Simulation summary

We ran DFT-r2SCAN on neutral antisite aluminum on the iridium sublattice in Al₂CuIr (space group Cmme, #67) (32-atom cell) and found that its mean density of states in a window of roughly ±0.4 eV centred on E_F is 0.228 states/eV per atom.
When a neutral selenium interstitial in GeLa₅Se₄ (space group I4/m, #87) (30-atom cell) is calculated with DFT (LDA), the mean density of states in a window of roughly ±0.4 eV centred on E_F is 0.395 states/eV per atom.